Si(NH2)2 [Cmc2_1]
functional: the Bethe-Salpeter equation (on r2SCAN's bands)
lowest singlet exciton binding energy from the Bethe–Salpeter equation: 0.718 eV
energy of the first bright exciton relative to the lowest singlet exciton: 0.000 meV
energy of the first non-dark singlet exciton relative to the lowest singlet: 0.000 meV
first bright exciton's total oscillator strength: 2.63 per nm³
oscillator strength f of the lowest-energy bright exciton, maximized over light polarization: 7.9 per nm³
exciton singlet–triplet splitting: 195.8 meV

NaYTiO4 [P-42_1m], window: 120 400
functional: r2SCAN
Raman shift of the strongest line from 120 to 400 cm⁻¹: 312 cm⁻¹
differential Raman cross-section per unit volume of the most intense peak between 120 and 400 cm⁻¹: 172.5 10⁻⁹ per cm and steradian
total Raman dS/dΩ (non-LO modes, 120–400 cm⁻¹): 547.8 10⁻⁹ per cm and steradian
Raman area ratio A_peak/A_total (strongest peak within 120–400 cm⁻¹ over full spectrum): 18 %
maximum phonon frequency ω_max at the Gamma point (no NAC): 910 cm⁻¹

BaCaZnP2 [Cmc2_1]
functional: r2SCAN
m_pol* (large hole polaron): 0.733 m_0
Fröhlich polaron coupling constant α_e of conduction-band electrons: 0.76
binding energy of the large electron polaron: 24.9 meV
hole Fröhlich coupling constant α: 0.89
large hole polaron binding energy: 29.4 meV
average energy of the polar LO modes: 33 meV

AuSb [Fm-3m]
functional: PBEsol with the coupling to phonons
electronic heat capacity coefficient γ_el: 4.00 mJ/(mol K²)

Sr3Tl5 [Cmcm]
functional: r2SCAN
volume per atom: 32.4 Å³ per atom

Na2Li16Sb [P-3m1]
functional: r2SCAN
mass density: 1.11 g/cc
cohesive energy E_c: 1.66 eV per atom
electronic DOS g(E_F): 0.384 per eV per atom

potassium tribromide [R-3m]
functional: HSE06
theoretical minimum direct energy gap: 3.26 eV

Bi2Pd2Te5 [P-3m1]
functional: r2SCAN, from the optical spectrum
conduction-electron plasma energy: 4.92 eV

rutile-type BeF2 [P42/mnm], no spin
functional: r2SCAN+U
mass density: 3.46 g/cc
lab value: BeF2 (amorphous, vitreous): density 2 g/cm³

L12 Fe3Pt
functional: r2SCAN
magnetic moment per atom: 2.34 Bohr magnetons per atom
lab value: saturation moment per atom 2.2 μB (Cu3Au (L1_2) type, ordered, extrapolated to 0 K, magnetization)

Sc2MgRe [Fm-3m]
functional: r2SCAN
mass density: 6.61 g/cc
formation energy with respect to competing phases: 155 meV/atom
cohesive energy E_c: 4.33 eV per atom
electronic DOS g(E_F): 0.93 per eV per atom

Na3HSe [Pm-3m]
functional: HSE06
theoretical minimum direct energy gap: 4.00 eV

Cs2TlBiBr6 [P4/m]
functional: HSE06
theoretical energy gap: 0.00 eV

RaIrSb [P2_13]
functional: PBEsol
ω_ln: 9.2 meV
λ⟨ω²⟩: 29 meV²

MgTiO2 [R3m], temperature: 300
functional: Boltzmann equation in PET-MAD (on a structure that the potential relaxed and DFT didn't)
directionally averaged lattice contribution to the thermal conductivity at room temperature (MLFF + BTE): 29.80 W/(m K)
largest eigenvalue of the κ_l tensor at room temperature (MLIP + BTE): 34.90 W/(m K)
lowest directional lattice thermal conductivity at room temperature from the Boltzmann transport equation with a machine-learning interatomic potential: 19.7 W/(m K)
κ_L anisotropy (max/min) at room temperature from the phonon BTE with an ML potential: 1.77
isotopically pure mean κ_L at room temperature (MLIP, BTE): 33.40 W/(m K)
average phonon linewidth as a percentage of frequency at room temperature from a BTE calculation with a machine learning potential (MLP): 0.5 %

barium aluminum tantalate [Fm-3m]
functional: G0W0@r2SCAN
smallest direct quasiparticle gap from G0W0 on top of r2SCAN: 5.71 eV
G₀W₀/r²SCAN gap difference E_g(direct) − E_g(fundamental): 0.00 eV